DFT results

crystal & space group & case & method & remark & result \\
\hline
Hf9In2Al & P4/mmm & neutral In vacancy, 24-atom cell & HSE06 & - & density of electronic states g(E) within roughly 0.4 eV on either side of the Fermi level 0.705 states/eV per atom \\
Ta$_{4}$C$_{2}$SbAs & No. 187 & (11$\bar{2}$0)-oriented surface, film thickness 8.3 Å & r²SCAN+SOC & - & work function Φ 4.36 eV \\
CaLaCo$_{4}$As$_{4}$ & No. 123 & - & PBEsol & - & lowest Γ-point phonon frequency excluding acoustic modes (imaginary reported as negative) 72.27 1/cm \\
GdNiSb & F-43m & Zr substituting for Gd, 1 in 8 & PBEsol & doubtful: the k-mesh, or the interpolation on it, may be too coarse & total magnetic moment per cell 48.89 Bohr magnetons \\
CaLaCuSe$_{2}$Te & No. 63 & As$_{Te}$ defect, 1 of 6 replaced & MS-B86bl & doubtful: the moment doesn't fit the electron count, so bands are partly filled on this k-mesh & calculated widest gap in the density of states around E$_{F}$ 0.985 eV; calculated gap between the highest occupied and lowest unoccupied levels 0.000 eV \\
In$_{2}$SbSe & No. 123 & (110)-oriented surface, film thickness 11.9 Å & MACE-MPA-0 (machine-learned potential) & - & surface energy per unit area 0.18 J/m2 \\
Ca$_{4}$SeTe$_{3}$ & No. 65 & I$_{Se}$ defect, 1 of 4 replaced & vdW-DF-cx & doubtful: it includes the strain energy of another functional's geometry & ΔE$_{sub}$ 1.06 eV \\
Ba$_{2}$VS$_{4}$ & No. 11 & neutral Vac$_{Ba}$ defect (11-fold site), supercell of 28 atoms & r2SCAN & - & average outward relaxation of the first-neighbor shell around the defect 0.057 Å; largest atomic shift in the host crystal 0.274 Å \\
YAu6Al & C2/m & (010) surface, 10.8 Å film & PBEsol & doubtful & density of electronic states g(E) within roughly 0.2 eV on either side of the Fermi level 0.317 states/eV per atom \\
Nb3VAu2 & Amm2 & - & PBEsol & - & longitudinal sound speed in the polycrystalline material 4.755 km/s; v$_{t}$ (polycrystal) 2.235 km/s; elastic-constant Debye temperature T$_{D}$ 294.5 K \\
Sc$_{2}$Pt$_{4}$AlSi$_{3}$ & No. 115 & neutral Si$_{Sc}$ defect, supercell of 40 atoms & HSE06 & - & density of electronic states g(E) within roughly 0.4 eV on either side of the Fermi level 0.355 states/eV per atom \\
RuTlF$_{6}$ & No. 166 & (11$\bar{2}$0)-oriented surface, film thickness 15.5 Å & SCAN+rVV10 & doubtful: it includes the strain energy of another functional's geometry & surface energy per unit area 0.16 J/m2 \\
Ag$_{3}$GaAl$_{2}$ & No. 59 & (010)-oriented surface, film thickness 17.5 Å & PBEsol & - & work function Φ 4.10 eV \\
Mn2Co3Al & Cmmm & (100) surface, 7.9 Å film & HSE06 & - & net magnetization 1.97 Bohr magnetons per atom \\
SrLa$_{2}$ & No. 139 & (110)-oriented surface, film thickness 10.6 Å & MACE-MPA-0 (machine-learned potential) & - & surface energy per unit area 0.51 J/m2 \\
SrZn$_{2}$ & No. 191 & (11$\bar{2}$0)-oriented surface, film thickness 11.1 Å & HSE06 & - & work function Φ 2.99 eV \\